## amorphous InGaZnO4, O atom (bonded to 3 In and 1 Zn; 3.20 Å from the defect) at an O vacancy with one H 4.2 Å away (charge -1; as H on metal; the missing O was bonded to 2 In, 1 Ga and 1 Zn; the metals nearest to the vacant site are In at 1.6 Å, In at 2.0 Å, Zn at 2.2 Å, Ga at 3.3 Å and Ga at 3.4 Å)
LAK on r2SCAN geometries results
remark: such values missed their lab check; a learned potential made the glass; metals trap two of the electrons, and in HSE06 such forms are almost never as stable as charge +1
¹⁷O quadrupole coupling C_Q (eQV_zz/h): 1.28 MHz

## hafnium dioxide (space group Pca21, orthorhombic), pair made of a substitutional Sr impurity at the Hf site and a substitutional F impurity at the O site (Sr_Hf–F_O), in its lowest form at each charge
HSE06 results
remark: not checked against measurements
lowest diagonal component of the elastic dipole tensor in its principal axes, for charge state -3 and a Fermi level at the valence band edge (positive if it swells the crystal): 14.2 eV
middle of the three eigenvalues of the elastic dipole P, charge state q = -3, Fermi level pinned at the VBM, P > 0 for expansion: 21.2 eV
elastic dipole tensor, max. principal value (q = -3, E_F at VBM, > 0 for expansion): 33.0 eV

## alpha-quartz SiO2 (space group P3221), Ge on Si's site next to interstitial K, charge 0, spin 1/2, about C1 symmetry, nucleus: O with 2 Si at 1.60 to 1.63 Å, 4.32 Å from the atom with the most spin
PBEsol on HSE06 geometries results
remark: this charge is never the stable one
¹⁷O A_iso: -6.82 MHz
¹⁷O anisotropic HFCC A_aniso (A∥ = A_iso + 2A_aniso): -2.11 MHz
¹⁷O quadrupolar coupling constant C_Q: -4.67 MHz
atomic spin population (Voronoi partitioning): 0.013 electrons

## Mo(PF3)3 adsorbate on Mo5Si3(110), Si-terminated
rev-vdW-DF2 results
closest Mo(ads)–Si(surf) contact: 2.54 Å
shortest bond from adsorbate Mo to surface Mo: 3.15 Å
length of the longest Mo-P bond within the adsorbed species: 2.34 Å
length of the longest F-P bond within the adsorbed species: 1.62 Å

## reaction of Si(CH3)(OH)3 with H2O to form Si(OH)4 and CH4 in the gas phase
ωB97X-D3(BJ) results
ΔS‡ (298 K, 1 bar, singlet path, vs. separated reactants): -183.5 J/(mol K)
ΔE_ZPE (singlet TS minus separated reactants): 6.3 kJ mol⁻¹

## surface reaction CHC* → C2* + H* on aluminum-terminated D023-ZrAl3(110)
rev-vdW-DF2 results
remark: not checked against measurements
reaction energy for separately adsorbed reactants and products: 0.36 eV

## CHCHCHCHCC_ads on rhodium (100)
rev-vdW-DF2 results
total net Bader charge summed over the adsorbate atoms: -0.65 e
ΔΦ (after minus before adsorption) at one adsorbate per 1.16 nm²: -0.60 eV
highest harmonic wavenumber of the adsorbate: 3042 1/cm

## otherwise H-covered Si(001)-2×1, with its top layer of Ge, reaction GeH2C4H9* → GeH3* + CH2C(CH3)2(g) (β-hydride elimination; the group's β H atom goes to the Ge atom that bore the alkyl) at the two atoms of one dimer (Ge-GeH2C4H9 and Ge-H), 2.36 nm² cell
HSE06-D3(BJ)//r2SCAN+rVV10 results
remark: not checked against measurements
E_a: 3.41 eV
back-reaction barrier from the surface-bound products: 2.34 eV

## hydroxylated α-Al2O3(0001), with 5.1 terminal OH and 5.1 bridging OH per nm², recoil ejection of Al(OH) from the surface, kick along the outward normal to the group Al(OH) as a whole, which has 3 Al-O bonds to the surface and whose Al lies 2.31 Å below the highest atom, 1.37 nm² cell at 0 K, one trajectory after a recoil of 14.98 eV
r2SCAN molecular dynamics results
pull-back force on Al(OH) at 108.79 fs: 0.09 eV/Å

## diamond cubic Si (space group Fd-3m), Zn on Si's site next to interstitial Si, net spin 1 μB at charge +1 and 0 μB at charge 0
DD-r2SCAN results
remark: it has rearranged away from the named sites
(0/+1) level relative to the valence band maximum: 0.66 eV
(0/+1) level's depth below the conduction band minimum: 0.48 eV

## clean Ti(0001), C atom (in C5H14NSi; bonded to 3 H and N) of reacted SiMe3(NMe2) (split into C5H14NSi (on Ti) and H (on Ti)), coverage 0.84 per nm²
RPBE ΔSCF on r2SCAN+rVV10 geometries results
remark: its lab check passed, but had no case like this; other products may be lower
C 1s binding energy (referenced to the Fermi level, calibrated to one measured line): 285.85 eV

## β-Ga2O3 (space group C2/m), Ca on Ga's site, on the Ga site with 6 O neighbours at a mean 2.00 Å, net spin 2 μB at charge +1 and 1 μB at charge 0, in a metastable form at charge 0
HSE06 results
ΔQ (+1/0): 2.66 amu^½ Å
maximum atomic displacement between charge states +1 and 0: 0.21 Å

## single Mn atom adsorbed at a close-packed step of Al(100)
GGA-PBEsol results
remark: the adatom is metastable, as it's lower once it enters or rearranges the surface
energy change for attachment to the step from the lower terrace, relative to the terrace site: -0.332 eV

## tungstic oxide (space group P21/c, monoclinic), interstitial Ru (Ru_i)
DD-RSH-CAM results
remark: a lower state may be missing; a less sure level; less sure for a partly filled d or f shell; this method missed its lab check
(+4/+5) level relative to the valence band maximum: 1.74 eV
(+4/+5) level's depth below the conduction band minimum: 2.12 eV
(+3/+4) level relative to the valence band maximum: 2.53 eV
(+3/+4) level's depth below the conduction band minimum: 1.33 eV
(+2/+3) level relative to the valence band maximum: 3.08 eV
(+2/+3) level's depth below the conduction band minimum: 0.78 eV

## an extra Ni atom in organosilicate glass (SiCOH) with one methyl group to each Si, mean over cells' lowest sites
r2SCAN+rVV10 on r2SCAN geometries results
remark: not checked against measurements; the glass is a bond-switching model
(+1/+2) level relative to the valence band maximum: 0.75 eV
(0/+1) level relative to the valence band maximum: 3.13 eV
(-1/0) level relative to the valence band maximum: 4.97 eV

## amorphous InGaZnO_x (In/Ga/Zn molar ratio 1/3/6), O atom (bonded to 2 In and 1 Ga; 3.53 Å from the defect) at an O vacancy (charge 0; the missing O was bonded to 2 Ga and 1 Zn; nearest metals Ga at 1.0 Å, Ga at 2.0 Å, Zn at 2.4 Å, Zn at 3.1 Å and Zn at 3.6 Å)
r²SCAN results
remark: such values missed their lab check; a learned potential made the glass
¹⁷O quadrupole coupling C_Q (eQV_zz/h): 3.06 MHz
EFG asymmetry parameter η: 0.63